The (010) facet of Mn₃K₂F₈ (Cmmm, orthorhombic) was studied in r2SCAN+U, where its ionization potential equals 5.02 eV.
Zr₂KTe₆ (Immm, orthorhombic) was studied in r2SCAN+rVV10, where its bulk modulus equals 38 GPa.
Within r2SCANh, Sn₁₅TiO₃₂ (Fmmm, orthorhombic) is found to have a formation energy of -1.95 eV per atom.
In the lab, CuLaOS (P4/nmm) shows a density of 6.14 g/cm³ (measured density). Within r²SCAN, CuLaOS (P4/nmm, tetragonal) is found to have a density of 6.15 g/cm³, an energy above competing phases of -21 meV/atom and a cohesive energy of 5.67 eV/atom.
In the lab, MoMnO4 (C2/m) shows a formation enthalpy of -284.8 kcal/mol (298 K, solution calorimetry). wolframite-type MoMnO₄ (P2/c, monoclinic) was studied in HSE, where its formation energy equals -2.00 eV per atom.
Within r²SCAN, LaTl₃O₆ (P2₁/m, monoclinic) is found to have an elongation of the equilibrium shape of 1.1, a flatness of the equilibrium shape of 1, a share of the equilibrium shape on its main form of face of 30 %, a mean surface energy of the equilibrium shape of 0.81 J/m², a formation energy of a 5 nm particle of -1.389 eV per atom and a sphericity of the equilibrium shape of 0.91.
CoB₁₂S₁₁O₅₄ (P1, triclinic) was studied in r2SCAN+rVV10, where its volume equals 10.5 Å³ per atom.
Within r2SCAN+rVV10, the (102) surface of Hg2SnSiAs4 (I-4) is found to have a surface energy of 0.65 J/m².
The (101̄0) facet of ReSc₆Sb₂ (P6̄2m, hexagonal) was studied in RPBE, where its adsorption energy of O by RPBE equals -3.401 eV.
KAg2SbS4 (P3221) was studied in DD-RSH-CAM with spin-orbit coupling, where its computed band gap equals 2.31 eV.
Within r2SCAN+rVV10, Y₂AsO (R3̄m, rhombohedral) is found to have a formation energy of -2.29 eV per atom.
Within r2SCAN+rVV10, TlNa₂Sb (Fm3̄m, cubic) is found to have a formation energy of -0.41 eV per atom.
Within HSE06+D3, HgYNaS₃ (Cmcm, orthorhombic) is found to have a computed least direct gap of 2.48 eV, a computed band gap with spin-orbit coupling of 2.47 eV, a density of 5.07 g/cm³ and an energy above competing phases of 151 meV/atom.
IrCo₃ (Pm3̄m, cubic) was studied in r²SCAN, where its largest atomic moment equals 2.14 μB, its magnetisation equals 1.69 T, its size of the spin polarisation at Fermi level equals 55 % and its lead of parallel spins over the best other order equals 148 meV per magnetic atom.
Within r²SCAN, Ga₂Ni₃Ca (P6/mmm, hexagonal) is found to have a net magnetic moment of 0.00 μB per atom.
Within r²SCAN, the (001) facet of AuBa (Pnma, orthorhombic) (remark: on (001), next to Au and Ba) is found to have a barrier to splitting adsorbed N2 in r2SCAN of 2.27 eV, a barrier to splitting gaseous N2 in r2SCAN of 2.02 eV, an energy of N2's fragments side by side in r2SCAN of 1.88 eV and a transition-state energy for splitting N2 in r2SCAN of 2.023 eV.